Computed values

Calculations on the (101) surface of Pd5Ag (space group P4/mmm) (10.7 Å film) with DFT-r2SCAN yield a WF of 4.78 eV.
With DFT-PBEsol, we obtain for the (11-20) surface of V2CGe (space group R3m) (8.8 Å film) a WF of 4.03 eV.